DFT results

ordered Sc₀.₅Al₀.₅N (R3̄m), compare: mixture
functional: DFT-PBEsol
band gap in PBEsol: 0.68 eV

Ga₂Li₅ (R3̄m), compare: mixture
functional: DFT-PBEsol
band gap in PBEsol: 0.00 eV

Hf3Os3BeSi2 (P-62m), compare: mixture
functional: DFT-PBEsol
band gap in PBEsol: 0.00 eV

CsRbO (F-43m), compare: mixture
functional: DFT-PBEsol
band gap in PBEsol: 1.63 eV

HfSrRb₂O₄ (P2/c), compare: mixture
functional: DFT-PBEsol
band gap in PBEsol: 3.55 eV

Ni₇Co₂Ta (P4/nmm), compare: mixture
functional: DFT-PBEsol
band gap in PBEsol: 0.00 eV

rock-salt InN, compare: structure
functional: DFT-PBEsol
band gap in PBEsol: 0.00 eV
experiment: InN (wurtzite, P63mc): band gap 0.7 eV (298 K, approximate)

CsCl-type MgLa, compare: elements
functional: DFT-PBEsol
band gap in PBEsol: 0.00 eV
experiment: band gap 0 eV (a metal, no gap)

Ir₂Si (Pnma), compare: mixture
functional: DFT-PBEsol
band gap in PBEsol: 0.00 eV

SrSe₇O₁₅ (Pm), compare: mixture
functional: DFT-PBEsol
band gap in PBEsol: 2.65 eV

PdP₃ (Im3̄), compare: mixture
functional: DFT-PBEsol
band gap in PBEsol: 0.00 eV

Al₂CuMg (Cmcm), compare: elements
functional: DFT-PBEsol
band gap in PBEsol: 0.00 eV

ScNi2Ga (Fm-3m), compare: mixture
functional: DFT-PBEsol
band gap in PBEsol: 0.00 eV

MgBe3SiC3 (P21/m), compare: mixture
functional: DFT-PBEsol
band gap in PBEsol: 1.52 eV

GeF₂ (P2₁2₁2₁), compare: mixture
functional: DFT-PBEsol
band gap in PBEsol: 3.89 eV

Cs₂Si₂S₅ (I4̄2m), compare: structure
functional: DFT-PBEsol
band gap in PBEsol: 2.79 eV